Formula, Space group, Case, Method, Remark, Result, observed
L12 Pt3Zr, No. 221, (111) surface plane, r²SCAN, -, work function Φ 5.04 eV, -
Ru3Sr5, No. 140, -, r²SCAN, -, E_f 0.42 eV atom⁻¹, -
Sc2Ca2O5, No. 63, -, derived from the RPA on formation and cohesion (on r2SCAN's orbitals), -, formation energy per oxygen atom in the random phase approximation -6.41 eV, -
BaB2C4, No. 174, -, r²SCAN, -, V/N 13.3 Å³ per atom, -
Fe2OSe2, No. 44, -, r²SCAN, -, density ρ 4.11 g/cm3; E_coh per atom 4.12 eV atom⁻¹, -
MgVCrCuZnSn, R-3m, -, r²SCAN, -, E_f -0.07 eV atom⁻¹, -
Mo2SiO5, No. 2, -, r²SCAN, -, V/N 10.6 Å³ per atom, -
HfSb, No. 198, -, r²SCAN, -, G-modulus 59 GPa; E 153 GPa, -
V4O4(PO4)F, P4/n, -, r2SCAN+U, -, "largest atom-resolved magnetic moment 1.46 μB; saturation magnetisation μ_0M_s 0.00 T; lowest energy among non-FM spin configurations, referenced to FM -23 meV per magnetic atom", -
cubic SrVO3, Pm-3m, -, r²SCAN, -, largest hopping integral in the frontier d bands 0.264 eV; energy spread of the frontier d-orbital levels 0.00 eV; W (frontier d-orbital bandwidth) 2.48 eV; dimensionality of the strong-hopping network 3, -
CrMoTi2, No. 12, -, r²SCAN, -, density ρ 6.53 g/cm3; energy relative to competing phases 54 meV atom⁻¹; E_coh per atom 4.63 eV atom⁻¹; electronic density of states at the Fermi level N(EF) 0.87 per eV per atom, -
InMn2Cs2AsF6, No. 20, -, r2SCANh, -, "largest atom-resolved magnetic moment 4.25 μB; saturation magnetisation μ_0M_s 0.00 T; lowest energy among non-FM spin configurations, referenced to FM -18 meV per magnetic atom", -
Fe2PdAg, P4/mmm, -, r²SCAN, the magnetic order is undecided, magnetic moment per atom 0.34 Bohr magnetons per atom, -
BaZnW2Te6, C2/m, -, r²SCAN, -, V/N 31.8 Å³ per atom, -
Cu2SiO5, P4/nmm, -, r²SCAN, -, density ρ 4.45 g/cm3; energy relative to competing phases 173 meV atom⁻¹; E_coh per atom 4.68 eV atom⁻¹, -
Fe7B3, No. 186, (10-10) surface plane, PBEsol, -, work function Φ 4.48 eV, -
Se4Br2, C2, -, HSE06, -, calculated E_gap 1.29 eV, -
Zr2Ba3O6, No. 139, -, r²SCAN, -, magnetic moment per atom 0.00 Bohr magnetons per atom, -
Ga3Fe5, No. 139, -, r²SCAN, -, magnetic moment per atom 1.61 Bohr magnetons per atom, -
RuZrB2, No. 62, -, r²SCAN, -, G-modulus 136.1 GPa; E 344 GPa, -
Ru2TiP3, No. 62, -, r2SCAN+rVV10, -, density ρ 6.64 g/cm3; energy relative to competing phases 79 meV atom⁻¹; E_coh per atom 5.66 eV atom⁻¹; electronic density of states at the Fermi level N(EF) 0.30 per eV per atom, -
ZrMoGa3, C2/c, -, PBEsol, -, V/N 16.4 Å³ per atom, -
shandite-type Tl2Ni3S2, -, -, r²SCAN, the magnetic order is undecided, "largest atom-resolved magnetic moment 0.13 μB; saturation magnetisation μ_0M_s 0.04 T; spin polarization ratio at the Fermi energy (absolute value) 2 %; lowest energy among non-FM spin configurations, referenced to FM 1 meV per magnetic atom", -
Ni10Ge3O16, No. 166, -, r2SCAN+U, the magnetic order is undecided, magnetic moment per atom 0.28 Bohr magnetons per atom, -
ZnCr2ZrSe6, Pmc21, -, r2SCAN+rVV10, -, density ρ 5.50 g/cm3; energy relative to competing phases 13 meV atom⁻¹; E_coh per atom 4.20 eV atom⁻¹, -
Ba3IrO5, Pnnm, -, r2SCAN+rVV10, -, magnetic moment per atom 0.11 Bohr magnetons per atom, -
ZnY2S4, No. 62, -, r²SCAN, -, incompressibility 70 GPa, -
GeV2S7, P1, -, r2SCAN+rVV10, -, V/N 18.7 Å³ per atom, -
Sn3Fe4Ba4Cs2O17, No. 155, -, HSE06, -, calculated E_gap 2.17 eV, -
AgMoSi2, No. 12, -, r²SCAN, -, magnetic moment per atom 0.00 Bohr magnetons per atom, -
Ag2S, No. 63, -, r2SCAN+rVV10, -, calculated E_gap 1.06 eV, Ag2S (P21/c): band gap = 1.14 eV
MoTi2N4, No. 176, -, r²SCAN, -, E_f -1.28 eV atom⁻¹, -